Computed values

1. SrCu2GaAl2 in Cmcm: r²SCAN V_zz at the Sr nucleus -3.29 ×10²¹ V/m², (V_xx − V_yy)/V_zz at the Sr site 0.75, magnitude of C_Q(Sr) 24.2 MHz, highest Sr NQR frequency 3.85 MHz, V_zz at the Cu nucleus -1.83 ×10²¹ V/m², (V_xx − V_yy)/V_zz at the Cu site 0.54
2. FeAl3Si2 in I4cm, no. 108: r²SCAN unscreened plasma frequency 1.90 eV, Fermi velocity v_F (rms) 3.40 ×10⁵ m/s, bulk resistivity × electron mean free path 49.9 ×10⁻¹⁶ Ω m², min. plasma freq. 1.49 eV, maximum plasma energy ħω_p 2.54 eV, product of resistivity and electron mean free path along the most favourable axis 28.4 ×10⁻¹⁶ Ω m²